Computed values

Calculations on intermetallic NiAl in P2<sub>1</sub>3, No. 198 with r2SCAN-L yield a DOS within ~0.2 eV of E<sub>F</sub> of 0.359 states/eV per atom. With AM05, we obtain for TiFeO<sub>3</sub> (titanium iron oxide) in R-3c, No. 167 (remark: not the ground state) a DOS within ~0.2 eV of E<sub>F</sub> of 0.676 states/eV per atom, a near-E<sub>F</sub> spin polarization of -94.74 % and a largest atomic spin magnetic moment of 3.570 μ_B. As measured, TiFeO3 (R-3) has an ordered moment of 4 μB (for Fe, approximate, neutron diffraction).